DFT results

Crystal, System, Theory, Remark, Energy change of the overall reaction per etched atom [eV]
bare α-Al2O3(0001), "reaction Al* + 3 HCl(g) + TMEDA(g) → Al vacancy holding 3 H + AlCl3(TMEDA)(g) (TMEDA = tetramethylethylenediamine) at a top Al atom (originally bonded to 3 O), 1.37 nm² cell", RPBE//r2SCAN+rVV10, not checked against measurements, -2.12